crystal & space group & system & functional & remark & result \\
\hline
F-43m phase of BAs with Ge-for-B substitution at 6.25% of the B positions (doping level 2.3×10²¹ cm⁻³) & - & regularly spaced neutral dopants, constrained to the pristine r2SCAN cell, no SO coupling & r2SCAN & the same calculation in HSE06 missed its lab check & m*$_{e}$,opt of the undoped host in the RBA at matched carrier density 0.404 mₑ; rigid-band unscreened plasma energy of the pristine host at equal electron density 2.79 eV \\
Mo3Si & Pm-3n & P migration by the interstitial mechanism, under 1 bar each of PH3 and H2, as if the solution stayed dilute and no compound formed & r²SCAN+rVV10 + harmonic transition-state theory on rescaled r²SCAN geometries and vibrations & not checked against measurements & base-10 logarithm of the permeability in atoms per meter per second at 100 °C -50.0; base-10 logarithm of the permeability in atoms per meter per second at 400 °C -17.5; base-10 logarithm of the permeability in atoms per meter per second at 800 °C -2.3 \\
zinc monoxide (ZnO) & - & N–vacancy defect pair ($\mathrm{N_{O}}$–$\mathrm{v_{Zn}}$), charge +1, C1 symmetry, local vibrational mode: the highest of 3, mainly a stretch of O-N & r2SCAN & its lab check passed, but had no case like this; the defect's name may not fit its relaxed structure & harmonic ¹⁴N → ¹⁵N isotope shift for the defect N atom -25.8 1/cm; Δω$_{harm}$ (¹⁶O → ¹⁸O at an O site 1.24 Å from the defect N) -39.8 1/cm \\
Pt2Al3 & P-3m1 & free-standing 0.58 nm diameter [2-1-10] nanowire, 7 atoms per repeat, as Al4Pt3 & RPBE on rescaled r²SCAN geometries & functionals differ widely on its moments & max. site magnetic moment 0.00 μB \\